r²SCAN run on Cd₃CaO₄ in Cmmm finished: E_form = -1.76 eV atom⁻¹
r²SCAN run on SrLiN in P4₂/mmc finished: ρ = 3.34 g/cc, energy relative to competing phases = -15 meV atom⁻¹, energy of cohesion = 3.33 eV atom⁻¹